According to LAK, Pt2NiZn in Pmmm (ferromagnetic configuration) has a theoretical energy band gap of 0.00 eV.